compound, symmetry, functional, result
NbO2(OCN), P21, rev-vdW-DF2, energy above competing phases 155 meV/atom
LuAlSi, Cmcm, r²SCAN, plasma energy in r2SCAN 4.52 eV; resistivity at 300 K of a square wire 8 nm wide in r2SCAN 23.8 μΩ cm; phonon-limited resistivity at 77 K by Ziman's formula in r2SCAN 1.82 μΩ cm; rise of the phonon-limited resistivity with temperature at 300 K in r2SCAN 0.39 % per K; Drude lifetime of the electrons at 300 K in r2SCAN 16.5 fs; ratio of the highest to the lowest resistivity by direction in r2SCAN 2.47
AgPtY2, Fm-3m, r²SCAN, net magnetic moment 0.00 μB/atom
In4Zn6Au5Li5, I-4, r²SCAN, net magnetic moment 0.00 μB/atom
AlKCs2Cl6, Fm-3m, r2SCAN+rVV10, net magnetic moment 0.00 μB/atom
MgInN, P-3m1, r2SCAN+rVV10, theoretical band gap 0.00 eV
Hg3AuCaCs, P3m1, r²SCAN, density 8.51 g/cm³; energy above competing phases 38 meV/atom; cohesive energy 1.71 eV/atom; states at Fermi level 0.54 per eV per atom
IrNaS2, R-3m, r²SCAN, net magnetic moment 0.00 μB/atom